Computed values

* Mo [Im-3m], in uniaxial strain normal to (111), lateral lattice held: r2SCAN meta-GGA length of the most stretched Mo–Mo bond at 0% tensile strain 2.729 Å, length of the most stretched Mo–Mo bond at 1.2% tensile strain 2.762 Å, length of the most stretched Mo–Mo bond at 3% tensile strain 2.811 Å, length of the most stretched Mo–Mo bond at 6% tensile strain 2.893 Å, length of the most stretched Mo–Mo bond at 9% tensile strain 2.975 Å, length of the most stretched Mo–Mo bond at 12% tensile strain 3.057 Å